Simulation summary

When α-gallium germanium telluride (temperature: 600) is calculated with a constant relaxation time in r²SCAN with spin-orbit coupling, the intrinsic (undoped) thermoelectric power at 600 K is -177 μV/K.
We ran r2SCAN meta-GGA on Ba3H2TeI2 (space group I4mm, no. 107) and found that its atomic volume is 35.0 A^3/atom.
When thallium hexachlorostannate (Tl2SnCl6) (space group Fm-3m, no. 225) (temperature: 600, doping: 21) is calculated with r²SCAN's bands with HSE06's correction to the gap (without spin-orbit coupling), the computed E_CBM − E_VBM of the bands used (negative for an overlap) is 3.47 eV.
We ran r²SCAN with independent particles and HSE06's gap, at 589 nm on CuMgF5 (space group C2/c) and found that its birefringence at 589 nm (if below the direct band gap) is 0.487 and its refractive index n at 589 nm (below the direct band gap) is 1.75.
We ran r2SCAN meta-GGA on In4PdSr (space group Cmcm, no. 63) and found that its spectral bandwidth of optical hyperbolicity is 0.00 eV, its C* value in CIELAB colour space is 4, its lightness index L* is 87, its a* is 1, its yellowness (b*) is 4 and its plasma energy (minimum over polarisation directions) is 4.23 eV.
When Zr3Po3Cl14 (space group P1, no. 1) is calculated with HSE06 with spin-orbit coupling, the bandgap calculated using HSE06 with SOC is 0.96 eV, the HSE06 spin-splitting energy ΔE at the VBM is 308 meV, the Rashba parameter at the valence band maximum (HSE06) is 2.40 eV Å, the HSE06 VB-edge uniaxial spin fraction is 99 %, the HSE06 overall share of valence-band-edge spins along a single axis is 99 % and the spin splitting at the bottom of the conduction band with the HSE06 hybrid functional is 173 meV.
When IrNi3Tl2Te6 (space group P-3m1, no. 164) is calculated with r²SCAN+rVV10, from the Fermi surface, the ⟨ħω_p⟩ is 2.54 eV.
We ran r2SCAN meta-GGA on Sn2CdSrO6 (space group R3, no. 146) and found that its hole effective mass in the heaviest direction is 6.15 m_e, its separation ΔE between the top valence band and the next lower band at the hole band edge is 0.16 eV, its closest approach in energy of the next band to the lowest conduction band in the vicinity of the CBM is 3.03 eV, its smallest energy separation to the next band among states near the valence band maximum is 0.00 eV, its energy separation between the CBM and the opposite-spin conduction band edge is 0.00 eV and its splitting between the spin-up and spin-down valence band maxima is 0.00 eV.